Computed values

Compound; Space group; Method; E_coh/V (AFQMC) [eV/Å³]
LiBeAs; No. 129; derived from r²SCAN and from AFQMC on cohesion (with the RPA's size correction); 0.228